Computed values

amorphous InGaZnO4, O atom (bonded to 1 In, 1 Ga and 1 Zn; 3.24 Å from the defect) at an O vacancy holding one H (charge -1; as H on metal; the missing O was bonded to 2 Ga and 1 Zn; nearest metals Ga at 1.9 Å, Zn at 2.5 Å, Ga at 2.9 Å, Ga at 3.1 Å and In at 3.6 Å) by r²SCAN (remark: such values missed their lab check; a learned potential made the glass; metals trap two of the electrons, and in HSE06 such forms are almost never as stable as charge +1; includes a lasting rearrangement of the glass) => ¹⁷O quadrupole coupling constant (C_Q) 6.13 MHz, EFG asymmetry parameter η 0.23